DFT results

NbBSi2 [R3m], (11-20) surface, 4.7 Å film by DFT-PBEsol → WF 4.42 eV
MoGeSi [I4mm, tetragonal], neutral molybdenum on the silicon site (MoSi), 27-atom supercell by DFT-PBE → mean outward displacement of first-shell atoms from the defect site 0.009 Å, largest host-atom relaxation distance 0.021 Å